Calculations on TiGeTe4 (space group P21212) with r2SCAN yield a near-Fermi-level density of states (DOS, window half-width ≈ 0.4 eV) of 0.544 states/eV per atom and a max. Γ phonon freq. (computed cell) of 247.0 1/cm. With PBEsol, we obtain for CrGe4V3Zr4 (space group C2/m) (at p = 10 GPa) a near-Fermi-level density of states (DOS, window half-width ≈ 0.4 eV) of 0.486 states/eV per atom.